Task: estimate the r2SCAN result for MnCu14Al (space group Amm2).
Answer: atomic volume 12 Å³ per atom

Task: estimate the r2SCAN result for tetragonal Nb1 Ti8 (space group I4/mmm, No. 139).
Answer: unscreened free-carrier plasma energy ħω_p 4.47 eV, minimum principal-axis bare plasma energy ħω_p,min 4.38 eV, ħω of the lowest plasmon 17.80 eV, plasmonic FOM (−Re ε/Im ε) at 633 nm 0.12, solar absorptance of an opaque sample 39 % and visible transmittance T_vis at a film thickness of 10 nm 25 %